Computed values

[PET-OMat-S (machine-learned potential)] Ba2Ag3GaAl4 (C222), Sr substituting for Ba, 1 in 6: substitution energy = -0.12 eV